tetragonal Zr₂P₃S in P4mm, tetragonal | DFT-r2SCAN | Zr 4d projected DOS at the Fermi level (states/eV per Zr atom) 0.25 | P 3p projected DOS at the Fermi level (states/eV per P atom) 0.12 | S 3p projected DOS at the Fermi level (states/eV per S atom) 0.057
rhombohedral CaMgAg₄Zn₂ in R-3m, rhombohedral | DFT-r2SCAN | Ca 3d projected DOS at the Fermi level (states/eV per Ca atom) 0.45 | Ag 4d projected DOS at the Fermi level (states/eV per Ag atom) 0.029 | Zn 3d projected DOS at the Fermi level (states/eV per Zn atom) 0.005
tetragonal Ba₂Sr₈Mg in P4/mmm, tetragonal | DFT-r2SCAN | Ba 5d projected DOS at the Fermi level (states/eV per Ba atom) 0.28 | Sr 4d projected DOS at the Fermi level (states/eV per Sr atom) 0.39
orthorhombic V₅Al in Cmmm, orthorhombic | DFT-r2SCAN | V 3d projected DOS at the Fermi level (states/eV per V atom) 0.86 | Al 3p projected DOS at the Fermi level (states/eV per Al atom) 0.10
Mg5Au2Ga in Pbam | DFT-r2SCAN | Au 5d projected DOS at the Fermi level (states/eV per Au atom) 0.033 | Ga 4s projected DOS at the Fermi level (states/eV per Ga atom) 0.046 | Ga 4p projected DOS at the Fermi level (states/eV per Ga atom) 0.41
trigonal Ba₂PtSn₆ in P-3m1, trigonal | DFT-r2SCAN | Ba 5d projected DOS at the Fermi level (states/eV per Ba atom) 0.24 | Pt 5d projected DOS at the Fermi level (states/eV per Pt atom) 0.21 | Sn 5s projected DOS at the Fermi level (states/eV per Sn atom) 0.066 | Sn 5p projected DOS at the Fermi level (states/eV per Sn atom) 0.37
orthorhombic SrAgAuZn₂ in Imm2, orthorhombic | DFT-r2SCAN | Sr 4d projected DOS at the Fermi level (states/eV per Sr atom) 0.49 | Ag 4d projected DOS at the Fermi level (states/eV per Ag atom) 0.034 | Au 5d projected DOS at the Fermi level (states/eV per Au atom) 0.043 | Zn 3d projected DOS at the Fermi level (states/eV per Zn atom) 0.005
monoclinic CsPdPaSe₃ in P2₁/m, monoclinic | r²SCAN+rVV10 | Pd 4d projected DOS at the Fermi level (states/eV per Pd atom) 0.19 | Pa 6d projected DOS at the Fermi level (states/eV per Pa atom) 0.14 | Pa 5f projected DOS at the Fermi level (states/eV per Pa atom) 1.81 | Se 4p projected DOS at the Fermi level (states/eV per Se atom) 0.075
Ba3ZnIn in Cmcm | r²SCAN+rVV10 | Ba 5d projected DOS at the Fermi level (states/eV per Ba atom) 0.60 | Zn 3d projected DOS at the Fermi level (states/eV per Zn atom) 0.005 | In 5s projected DOS at the Fermi level (states/eV per In atom) 0.020 | In 5p projected DOS at the Fermi level (states/eV per In atom) 0.71
hexagonal CaAg₃Zn₂ in P6₃/mmc, hexagonal | DFT-r2SCAN | Ca 3d projected DOS at the Fermi level (states/eV per Ca atom) 0.42 | Ag 4d projected DOS at the Fermi level (states/eV per Ag atom) 0.034 | Zn 3d projected DOS at the Fermi level (states/eV per Zn atom) 0.004
orthorhombic SrAuZn in Pnma, orthorhombic | DFT-r2SCAN | Sr 4d projected DOS at the Fermi level (states/eV per Sr atom) 0.71 | Au 5d projected DOS at the Fermi level (states/eV per Au atom) 0.053 | Zn 3d projected DOS at the Fermi level (states/eV per Zn atom) 0.004
Hg2ZnO3 in Cmc21 | DFT-r2SCAN | Hg 5d projected DOS at the Fermi level (states/eV per Hg atom) 0.009 | Zn 3d projected DOS at the Fermi level (states/eV per Zn atom) 0.013 | O 2p projected DOS at the Fermi level (states/eV per O atom) 0.033
Ba2Au3Sn in Pmm2 | DFT-r2SCAN | Ba 5d projected DOS at the Fermi level (states/eV per Ba atom) 0.37 | Au 5d projected DOS at the Fermi level (states/eV per Au atom) 0.046 | Sn 5s projected DOS at the Fermi level (states/eV per Sn atom) 0.048 | Sn 5p projected DOS at the Fermi level (states/eV per Sn atom) 0.64
Sc6Mg5Bi in Cmmm | DFT-r2SCAN | Sc 3d projected DOS at the Fermi level (states/eV per Sc atom) 1.18 | Bi 6s projected DOS at the Fermi level (states/eV per Bi atom) 0.006 | Bi 6p projected DOS at the Fermi level (states/eV per Bi atom) 0.12
Ti2Te3 in P-1 | r²SCAN+rVV10 | Ti 3d projected DOS at the Fermi level (states/eV per Ti atom) 0.72 | Te 5s projected DOS at the Fermi level (states/eV per Te atom) 0.003 | Te 5p projected DOS at the Fermi level (states/eV per Te atom) 0.082
Y2Fe in I4/mmm | r²SCAN+rVV10 | Y 4d projected DOS at the Fermi level (states/eV per Y atom) 0.73 | Fe 3d projected DOS at the Fermi level (states/eV per Fe atom) 1.49
monoclinic Rh₂SnAs in P2₁/m, monoclinic | DFT-r2SCAN | Rh 4d projected DOS at the Fermi level (states/eV per Rh atom) 0.19 | Sn 5s projected DOS at the Fermi level (states/eV per Sn atom) 0.019 | Sn 5p projected DOS at the Fermi level (states/eV per Sn atom) 0.13 | As 4s projected DOS at the Fermi level (states/eV per As atom) 0.026 | As 4p projected DOS at the Fermi level (states/eV per As atom) 0.14
orthorhombic CeIn₂ in Imma, orthorhombic | DFT-r2SCAN | Ce 5d projected DOS at the Fermi level (states/eV per Ce atom) 0.68 | Ce 4f projected DOS at the Fermi level (states/eV per Ce atom) 0.27 | In 5s projected DOS at the Fermi level (states/eV per In atom) 0.033 | In 5p projected DOS at the Fermi level (states/eV per In atom) 0.19
La4Zn2Ga in R-3m | DFT-r2SCAN | La 5d projected DOS at the Fermi level (states/eV per La atom) 1.20 | La 4f projected DOS at the Fermi level (states/eV per La atom) 0.094 | Zn 3d projected DOS at the Fermi level (states/eV per Zn atom) 0.019 | Ga 4s projected DOS at the Fermi level (states/eV per Ga atom) 0.039 | Ga 4p projected DOS at the Fermi level (states/eV per Ga atom) 0.19
tetragonal Ca₂MgGa₃Al₄ in P-4m2, tetragonal | DFT-r2SCAN | Ca 3d projected DOS at the Fermi level (states/eV per Ca atom) 0.22 | Ga 4s projected DOS at the Fermi level (states/eV per Ga atom) 0.042 | Ga 4p projected DOS at the Fermi level (states/eV per Ga atom) 0.18 | Al 3p projected DOS at the Fermi level (states/eV per Al atom) 0.18
tetragonal Fe₂NiPd₉ in P4/mmm, tetragonal | DFT-r2SCAN | Fe 3d projected DOS at the Fermi level (states/eV per Fe atom) 0.49 | Ni 3d projected DOS at the Fermi level (states/eV per Ni atom) 1.48 | Pd 4d projected DOS at the Fermi level (states/eV per Pd atom) 0.62
orthorhombic YCoGa in Pnma, orthorhombic | DFT-r2SCAN | Y 4d projected DOS at the Fermi level (states/eV per Y atom) 0.60 | Co 3d projected DOS at the Fermi level (states/eV per Co atom) 0.66 | Ga 4s projected DOS at the Fermi level (states/eV per Ga atom) 0.026 | Ga 4p projected DOS at the Fermi level (states/eV per Ga atom) 0.37
monoclinic BiP₂O₇ in P2₁, monoclinic | DFT-r2SCAN | Bi 6s projected DOS at the Fermi level (states/eV per Bi atom) 0.67 | Bi 6p projected DOS at the Fermi level (states/eV per Bi atom) 0.019 | P 3p projected DOS at the Fermi level (states/eV per P atom) 0.025 | O 2p projected DOS at the Fermi level (states/eV per O atom) 0.27
monoclinic Pd₄Cu₃Ag₂ in C2/m, monoclinic | DFT-r2SCAN | Pd 4d projected DOS at the Fermi level (states/eV per Pd atom) 0.54 | Cu 3d projected DOS at the Fermi level (states/eV per Cu atom) 0.15 | Ag 4d projected DOS at the Fermi level (states/eV per Ag atom) 0.073
tetragonal RuRh₂Pt in I-4m2, tetragonal | DFT-r2SCAN | Ru 4d projected DOS at the Fermi level (states/eV per Ru atom) 1.17 | Rh 4d projected DOS at the Fermi level (states/eV per Rh atom) 1.22 | Pt 5d projected DOS at the Fermi level (states/eV per Pt atom) 0.76
rhombohedral SnV₆O₁₂ in R-3, rhombohedral | r²SCAN+U | Sn 5s projected DOS at the Fermi level (states/eV per Sn atom) 0.002 | Sn 5p projected DOS at the Fermi level (states/eV per Sn atom) 0.009 | V 3d projected DOS at the Fermi level (states/eV per V atom) 0.58 | O 2p projected DOS at the Fermi level (states/eV per O atom) 0.093
LaMg2Zn3 in P6/mmm | DFT-r2SCAN | La 5d projected DOS at the Fermi level (states/eV per La atom) 0.97 | La 4f projected DOS at the Fermi level (states/eV per La atom) 0.11 | Zn 3d projected DOS at the Fermi level (states/eV per Zn atom) 0.006
tetragonal NbMnRu₂ in P4/mmm, tetragonal | DFT-r2SCAN | Nb 4d projected DOS at the Fermi level (states/eV per Nb atom) 0.26 | Mn 3d projected DOS at the Fermi level (states/eV per Mn atom) 0.19 | Ru 4d projected DOS at the Fermi level (states/eV per Ru atom) 0.34
rhombohedral ZnAlF₆ in R-3, rhombohedral | DFT-r2SCAN | Zn 3d projected DOS at the Fermi level (states/eV per Zn atom) 1.70 | Al 3p projected DOS at the Fermi level (states/eV per Al atom) 0.015 | F 2p projected DOS at the Fermi level (states/eV per F atom) 0.99
monoclinic CeRuSn in C2/m, monoclinic | DFT-r2SCAN | Ce 5d projected DOS at the Fermi level (states/eV per Ce atom) 0.24 | Ce 4f projected DOS at the Fermi level (states/eV per Ce atom) 1.05 | Ru 4d projected DOS at the Fermi level (states/eV per Ru atom) 0.20 | Sn 5s projected DOS at the Fermi level (states/eV per Sn atom) 0.017 | Sn 5p projected DOS at the Fermi level (states/eV per Sn atom) 0.18
tetragonal Sc₃Ga₂Ge₃ in I4cm, tetragonal | DFT-r2SCAN | Sc 3d projected DOS at the Fermi level (states/eV per Sc atom) 0.56 | Ga 4s projected DOS at the Fermi level (states/eV per Ga atom) 0.074 | Ga 4p projected DOS at the Fermi level (states/eV per Ga atom) 0.22 | Ge 4s projected DOS at the Fermi level (states/eV per Ge atom) 0.028 | Ge 4p projected DOS at the Fermi level (states/eV per Ge atom) 0.37
CaNb2Al4 in I4/mmm | DFT-r2SCAN | Ca 3d projected DOS at the Fermi level (states/eV per Ca atom) 0.61 | Nb 4d projected DOS at the Fermi level (states/eV per Nb atom) 1.34 | Al 3p projected DOS at the Fermi level (states/eV per Al atom) 0.37